Computed values

We ran hybrid DFT (HSE06) on Si₆SnC₂Ge₃ in #42 and found that its polycrystalline longitudinal elastic wave velocity vl is 6.766 km s⁻¹, its transverse elastic wave velocity in the polycrystal is 3.929 km s⁻¹ and its Debye characteristic temperature from elastic data is 490.4 K.
When BeS in P42/mnm (-0.5% uniaxial strain along [001]) is calculated with DFT (r2SCAN), the average lateral strain is 0.129 %.
When InGa₄AsBi₄ in #160 (in the InGa₄AsSb₄ lattice) is calculated with DFT-PBEsol, the density of states within about 0.2 eV of the Fermi energy is 0.129 states/eV per atom.
When the strontium bismuth chloride Sr₂BiCl in #166 is calculated with hybrid DFT (HSE06), the ρ is 4.815 g/cm^3, the average nearest-neighbor distance ⟨dNN⟩ is 3.294 angstrom, the unit-cell edge length a is 4.829 angstrom, the c-axis lattice parameter is 21.50 angstrom and the Bi-site bond length averaged over the 6 nearest neighbours is 3.273 angstrom.